Computed values

Crystal & Space group & System & Method & Remark & Result \\
\hline
Ga5AlAs2Sb4 & Pm, #6 & - & r2SCAN & - & lattice constant a 7.328 Å; b-axis lattice constant 4.238 Å; cell length c 10.36 Å; interaxial angle β in the conventional cell 90.05 degrees \\
In3Ga4PAs6 & Cm, #8 & - & SevenNet-l3i5 (machine-learned potential) & - & arithmetic mean of the Voigt and Reuss shear moduli 28.76 GPa; VRH-averaged elastic modulus E 73.44 GPa; VRH Poisson's ratio 0.277; empirically estimated Vickers hardness 4.343 GPa \\
Ag2AsSe3 & Imm2 & (100) surface, 9.1 Å film & MS0 & - & electron affinity 4.63 eV \\
Ti2CoNi & Amm2, #38 & - & SevenNet-0 (machine-learned potential) & doubtful: the cell and its end members may not have kept one structure & enthalpy of mixing ΔH_mix from the Cmcm end members TiCo and TiNi 6.393 meV per atom \\
ordered Cd0.625Zn0.375S & P3m1, #156 & substitutional Ag impurity at the Cd site (site 2 of 5), 1-in-15 replacement & MS-PBEl & doubtful: it includes the strain energy of another functional's geometry & energy of substitution 1.99 eV \\
HfZrS2Se2 & C2/m, #12 & two-dimensional crystal, 3-layer-thick film & HSE06+D3(BJ) & - & computed lowest direct bandgap 1.485 eV; hole effective mass (harmonic mean over directions) 0.230 m₀ \\
(11-20) LiSnS2 surface & R-3m, #166 & 9.4 Å thick layer & r2SCAN & - & density of states within about 0.2 eV of the Fermi energy 0.170 states/eV per atom \\
Ba5SrLu4O10Te2 & I4mm, #107 & - & HSE06 & - & volumetric mass density 7.061 g/cc; average distance from each atom to its closest neighbor 2.462 Å; lattice constant a 6.167 Å; cell length c 23.37 Å; average distance d_avg from Sr to the 4 nearest atoms 2.576 Å; average distance d_avg from Ba to the 4 nearest atoms 2.865 Å \\
Ca2ZnCdAs2 & P2/m, #10 & - & r2SCAN & - & hole effective mass (harmonic mean over directions) 0.592 m₀ \\
Cs2Ca2PAs & P4mm, #99 & - & GAM & - & average high-frequency dielectric constant 6.071; directionally averaged long-wavelength refractive index 2.464 \\
Mg2C & Fm-3m, #225 & substitutional Pd impurity at the Mg site, 1-in-32 replacement & PBEsol+DMFT & - & maximum long-time d-shell magnetic moment in the paramagnetic phase 0.039 μB; maximum short-time (τ = 0) d-shell moment 0.498 μB \\
rhombohedral BiFeO3 & R3c & Te substituting for Fe, 1 in 8 & r2SCAN & - & energy of substitution 4.08 eV \\
Sr4Pd6Cu2SnSb7 & P1, #1 & pair in the close arrangement & PBEsol & - & density of states within about 0.4 eV of the Fermi energy 0.422 states/eV per atom \\
Mg6NiO8 & Fm-3m, #225 & neutral interstitial Mg, periodic cell with 30 atoms & HSE06 & doubtful & computed largest eigenvalue gap in the neighborhood of the Fermi level 2.041 eV \\
NaMg2AlS4 & I-42m & (100) surface, 9.0 Å film & HSE06 & - & average distance from each atom to its closest neighbor 2.348 Å; z_max − z_min of the slab's atomic positions 8.694 Å; shortest interatomic distance d_min 2.197 Å \\
(110) Rb4GaI5 surface & I4, #79 & 15.9 Å thick layer & HSE06 & - & IP 5.13 eV \\
SrRhBi & P21/m & (010) surface, 11.3 Å film & HSEsol & - & workfunction 3.40 eV \\
Hf2ZrTiS8 & Pm, #6 & two-dimensional crystal, 2-layer-thick film & HSE06+D3 & - & computed lowest direct bandgap 1.506 eV \\
Mg6Ir2Ag & P-3m1 & (11-20) surface, 4.5 Å film & HISS & - & density of states within about 0.2 eV of the Fermi energy 0.284 states/eV per atom \\
Ti2NbAl9 & I4/mmm, #139 & neutral Ti-site vacancy, 48-atom supercell, elemental reference states & r2SCAN & - & formation energy E_f 2.79 eV \\
Li7TaO6 & R3 & Re substituting for Ta, 1 in 4 & r2SCAN & - & lattice constant a 5.510 Å; cell length c 14.54 Å; average of the 6 shortest interatomic distances from the doping site 1.993 Å; ΔV/V (per-atom volumes) -0.461 % \\
CsCrSe2 & R-3m & Sb substituting for Se, 1 in 14 & PET-OMat-S (machine-learned potential) & - & energy of substitution 1.95 eV \\
ScGeTe4 & Cmc2_1, #36 & - & rev-vdW-DF2 & - & cell volume per atom 29.2 A^3/atom \\
spinel Mg2VO4 & - & substitutional Cr impurity at the vanadium site, 1-in-4 replacement & r2SCAN & - & energy of substitution 1.62 eV \\
PdSn2 & Fm-3m, #225 & - & PBEsol & - & incompressibility 90 GPa \\
Ca3SeC3 & P-6m2, #187 & - & LDA & - & computed energy band gap 1.00 eV \\
PdAu2Sn4 & C2/m, #12 & - & PBEsol & - & heat of formation -0.31 eV per atom \\
CrRh2Sb & I4/mmm, #139 & substitutional Cu impurity at the Cr site, 1-in-8 replacement & PBEsol+DMFT & - & maximum long-time d-shell magnetic moment in the paramagnetic phase 3.791 μB; maximum short-time (τ = 0) d-shell moment 3.969 μB \\
LiNbO3-type ZnSnO3 & - & substitutional Ca impurity at the Sn site, 1-in-8 replacement & N12 & - & total magnetic moment per cell 1.999 μB; largest local spin magnetic moment μ_spin 0.198 μB \\
PbGeI4 & C2/m & Al substituting for Pb, 25% Al & DD-RSH-CAM & - & computed largest eigenvalue gap in the neighborhood of the Fermi level 1.343 eV; computed gap between the highest occupied and lowest unoccupied levels 1.039 eV; total magnetic moment per cell 1 μB; largest local spin magnetic moment μ_spin 0.425 μB \\
BaNb2O6 & Pbam, #55 & - & r2SCAN & - & lattice constant a 6.128 Å; b-axis lattice constant 10.47 Å; cell length c 3.898 Å \\
MgHfPtPd & F-43m, #216 & neutral antisite Pt on the Mg sublattice, 32-atom supercell, elemental reference states & PBEsol & - & formation energy E_f 0.15 eV \\